formula; system; theory; result
barium monoferrite (BaFe2S4); neutral V_{Fe} defect, 28-atom cell; r2SCAN; "total spin magnetic moment of the cell 2 Bohr magnetons; largest on-site spin moment 3.169 Bohr magnetons"
zinc-blende hafnium(IV) carbide; -; MACE-MPA-0+D3(BJ) (machine-learned potential); volume per atom 15.7 Å³/atom